- two-atom system of uncharged Be and Sc in free space, lowest electronic state found: scalar-relativistic r2SCAN HOMO energy at 0.3 Å -3.75 eV, HOMO energy at 0.35 Å -3.74 eV, HOMO energy at 0.4 Å -3.84 eV, HOMO energy at 0.45 Å -4.14 eV, HOMO energy at 0.5 Å -4.08 eV, HOMO energy at 0.6 Å -4.90 eV
- two-atom system of uncharged Li and Y in free space, lowest electronic state found: scalar-relativistic r2SCAN HOMO energy at 0.1 Å -4.04 eV, HOMO energy at 0.125 Å -4.00 eV, HOMO energy at 0.15 Å -4.00 eV, HOMO energy at 0.2 Å -4.07 eV, HOMO energy at 0.25 Å -4.15 eV, HOMO energy at 0.3 Å -4.00 eV